Calculated properties

When gaseous SiF(NMe2)3⁺ (doublet, cation of: tris(dimethylamino)fluorosilane) is calculated with ωB97X-D3(BJ), the lowest spin population on any dimethylamino ligand from Hirshfeld analysis is 0.00 and the highest dimethylamido-group spin population (Hirshfeld) is 0.48.